{"formula": "orthorhombic MgCa2PAs", "sg": "Cmc2_1, No. 36", "xc": "HSE06", "computed largest spacing between adjacent energy levels near the Fermi level [eV]": 2.054, "computed E_gap (HOMO-LUMO) [eV]": 2.054}
{"formula": "MnAt2", "sg": "C2/m", "xc": "B3PW91", "computed largest spacing between adjacent energy levels near the Fermi level [eV]": 3.107, "computed E_gap (HOMO-LUMO) [eV]": 3.107, "maximum local spin moment [Bohr magnetons]": 4.500}
{"formula": "YScCu2O4", "sg": "P-3m1", "xc": "M06-HF", "computed largest spacing between adjacent energy levels near the Fermi level [eV]": 10.59, "computed E_gap (HOMO-LUMO) [eV]": 10.59}
{"formula": "monoclinic YCaO2Cl", "sg": "C2/m, No. 12", "case": "S atom occupying a Cl lattice site (SCl), 1/6 substitution", "xc": "HISS", "computed largest spacing between adjacent energy levels near the Fermi level [eV]": 3.491, "computed E_gap (HOMO-LUMO) [eV]": 2.532, "total spin moment per cell [Bohr magnetons]": 1, "maximum local spin moment [Bohr magnetons]": 0.756}
{"formula": "monoclinic Zn2CdMgSe4", "sg": "Cm, No. 8", "case": "Sb atom occupying a Se lattice site (SbSe) (next to 1 Cd, 1 Mg and 2 Zn), 1/16 substitution", "xc": "RS-DDH", "remark": "doubtful", "computed largest spacing between adjacent energy levels near the Fermi level [eV]": 1.037}
{"formula": "In4AlSb5", "sg": "I-4", "xc": "DSH", "computed largest spacing between adjacent energy levels near the Fermi level [eV]": 0.812, "computed E_gap (HOMO-LUMO) [eV]": 0.812}
{"formula": "trigonal NiBa3Ge2O8", "sg": "P-3m1, No. 164", "xc": "HSE06", "computed largest spacing between adjacent energy levels near the Fermi level [eV]": 4.962, "computed E_gap (HOMO-LUMO) [eV]": 4.962, "maximum local spin moment [Bohr magnetons]": 1.769}
{"formula": "trigonal Al6P2AsSb3", "sg": "P3m1, No. 156", "case": "neutral P-on-As antisite (PAs), supercell size: 48 atoms", "xc": "PBEsol", "computed largest spacing between adjacent energy levels near the Fermi level [eV]": 0.211, "computed E_gap (HOMO-LUMO) [eV]": 0.211}